First-principles data

Q: What does r2SCAN give for Ti2WAl9 [P4/mmm]?
A: The electronic DOS in a window of about ±0.4 eV centered on the Fermi energy is 0.557 states/eV per atom.